DFT results

Task: estimate the DFT-r2SCAN result for 193Ir Mössbauer spectroscopy of LaYIr2Al (space group Imm2).
Answer: quadrupole splitting (Ir) -6.15 mm/s, field gradient Vzz (Ir) -35.5 ×10²¹ V/m² and field gradient's asymmetry (Ir) 0.89

Task: estimate the r2SCAN+rVV10 result for the 197Au Mössbauer spectrum of AuCrTe2 (space group R-3m).
Answer: quadrupole splitting (Au) -4.51 mm/s, field gradient Vzz (Au) -42.5 ×10²¹ V/m² and field gradient's asymmetry (Au) 0.00

Q: What does DFT-r2SCAN give for 197Au Mössbauer spectroscopy of Ag7Au2 (space group P-62m)?
A: The quadrupole splitting (Au) is -0.38 mm/s.

Q: What does r2SCAN+rVV10 give for 197Au Mössbauer spectroscopy of YAuSnTe3 (space group P2_1/m)?
A: The quadrupole splitting (Au) is -0.88 mm/s, the field gradient Vzz (Au) is -7.70 ×10²¹ V/m² and the field gradient's asymmetry (Au) is 0.70.